formula & case & functional & remark & BDE at 0 K [eV] \\
\hline
gas-phase dissociation Sc(NMe2)2(OH) → Sc(NMe2)(OH) + NMe2 & - & CCSD(T)//ωB97X-D3(BJ) & not checked against measurements & 3.87 \\
gas-phase dissociation Cr(CO)5(CNMe) → Cr(CO)5 + CNMe & CNMe: methyl isocyanide & PBE0-D3(BJ)//ωB97X-D3(BJ) & not checked against measurements & 2.04 \\
gas-phase dissociation NbF5(NHMe2) → NbF5 + HNMe2 & - & r²SCAN-D4//ωB97X-D3(BJ) & not checked against measurements & 1.34 \\
dissociation of bis(trimethylsilyl)amide from HfCl3(hmds) in the gas phase & hmds: bis(trimethylsilyl)amido & B2GP-PLYP-D3(BJ)//ωB97X-D3(BJ) & not checked against measurements & 5.30 \\
the gas-phase dissociation W(C2Me2)(CO)5 → W(C2Me2)(CO)4 + CO & C2Me2: 2-butyne & PBE0-D3(BJ)//ωB97X-D3(BJ) & not checked against measurements & 0.87 \\
the gas-phase dissociation Mo(vtms)(CO)4 → Mo(CO)4 + SiMe3(vinyl) & vtms: vinyltrimethylsilane & r²SCAN-D4//ωB97X-D3(BJ) & not checked against measurements; a structure keeps a stray imaginary mode & 1.56 \\
gas-phase dissociation Ti(GeH3)(NMe2)3 → Ti(GeH3)(NMe2)2 + NMe2 & - & ωB97M-V//ωB97X-D3(BJ) & not checked against measurements & 3.45 \\
the gas-phase dissociation SnCl3(hfac) → SnCl3 + hfac & hfac: hexafluoroacetylacetonato & r²SCAN-D4//ωB97X-D3(BJ) & not checked against measurements & 2.94 \\